Within r²SCAN, BBa<sub>2</sub>CsO<sub>9</sub>Ta<sub>2</sub> [Pmc2<sub>1</sub>] is found to have a mean atomic volume of 16 Å³/atom.

the (201) AlSi<sub>5</sub>Ta<sub>3</sub> surface [C2] was studied in GGA-PBEsol, where its work function equals 4.4 eV.